First-principles data

Mo3Al (Pm-3n), cadmium dopant on a molybdenum site, rich limits from the elemental reference phases or the onset of spontaneous vacancy formation, neglecting secondary compound phases / RPBE on r²SCAN geometries (remark: not checked against measurements) / Cd impurity formation energy in the Mo-rich limit, referenced to bulk Cd 2.63 eV / Cd impurity formation energy in the Al-rich limit, referenced to bulk Cd 2.33 eV
TaN (tantalum mononitride) (P-62m), interstitial lithium atom / optB86b-vdW on r²SCAN geometries (remark: not checked against measurements; may not be converged with the cell's size) / dissolution energy of Li, referenced to bulk Li 4.65 eV
interstitially incorporated Sn in amorphous ZrO2, q = 0, ensemble mean over amorphous models, lowest-energy site in each / DD-PBE0 on r²SCAN geometries (remark: not checked against measurements; a learned potential made the glass) / solution energy referenced to the isolated Sn atom -0.19 eV
IrSi (iridium monosilicide) (Pnma), interstitial tantalum atom / PBEsol on r²SCAN geometries (remark: not checked against measurements; it pushes an atom of Ir off its site) / dissolution energy of Ta, referenced to bulk Ta 2.39 eV
interstitially incorporated La in amorphous MgSiO3, q = 0, ensemble mean over amorphous models, lowest-energy site in each / r2SCAN meta-GGA (remark: not checked against measurements; a learned potential made the glass; charge or spin leaves the guest in some cells; the glass settled further in some cells) / dissolution energy relative to bulk La -0.09 eV / solution energy referenced to the isolated La atom -4.02 eV
TiTaN2 (I4_1/amd), cadmium dopant on a tantalum site, chemically ordered alloy / r2SCAN meta-GGA (remark: not checked against measurements) / Cd impurity formation energy, referenced to bulk Cd and bulk Ta 3.50 eV
glassy La2O3, one He atom, lowest-energy site in one cell, centered 2.62 Å from the nearest atom of the pristine glass, shortest contact He–O 2.68 Å / PBE0-D3(BJ) on r²SCAN+rVV10 geometries (remark: not checked against measurements; a learned potential made the glass) / E_sol (vs. free gas, < 0 if bound) 0.16 eV
added cobalt atom in amorphous SiO2 with OH/Si = 1/6, defect charge +2, E_F at mid-gap, mean over cells (lowest-energy site in each) / HSE06 on r²SCAN geometries (remark: not checked against measurements; the glass is a bond-switching model) / solution energy referenced to the isolated Co atom -1.88 eV